Simulation summary

r²SCAN run on double perovskite TaLa2NaO6 finished: mean phonon frequency (Na) = 236 cm-1, mean phonon frequency (La) = 128 cm-1, mean phonon frequency (Ta) = 175 cm-1, mean phonon frequency (O) = 394 cm-1